First-principles data

With PBEsol+DMFT, we obtain for RuO₂ in C2/m, monoclinic a highest long-lived on-site d-electron moment in the paramagnetic (PM) phase of 0.649 μB, a largest equal-time local magnetic moment of any d shell of 1.722 μB and a ratio of the quasiparticle effective mass to the band mass of 1.604.

With PBEsol, we obtain for In on the vanadium site (In_V) in VMgO₃ in Cmcm, orthorhombic (site fraction 1/6) a ΔE_sub of 3.54 eV.

Calculations on the (100) surface of YTaO4 in Pmn21 (3.5 Å film) with HSE06 yield a calculated energy band gap of 5.30 eV. When bulk YTaO4 (phase not stated) is measured, the optical gap is 5.1 eV (absorbance spectrum).

Calculations on Zn₂MgSSe₂ (100) in Imm2, orthorhombic (9.9 Å thick film) with r2SCAN+D3(BJ)-ATM yield an EA of 3.32 eV.

With PBEsol, we obtain for AlZn₃Sc₄ (112̄0) in R3̄m, rhombohedral (11.7 Å thick film) a workfunction of 3.93 eV.

Calculations on CuY₆Se₃S₂ (010) in C2/m, monoclinic (11.9 Å thick film) with r²SCAN yield an average nearest-neighbor distance ⟨dNN⟩ of 2.746 angstrom, a distance between the top and bottom atomic planes of the slab of 10.30 angstrom and a minimum interatomic distance of 2.603 angstrom.

Calculations on CoRu₃WSi₅ in P4mm, tetragonal with PBEsol yield a mean density of states in a window of roughly ±0.4 eV centred on EF of 0.471 states/eV per atom.

Calculations on ZnAuPd₂ in P4/mmm, tetragonal with r²SCAN yield a lattice parameter a of 2.948 angstrom and a c-axis length of 6.930 angstrom.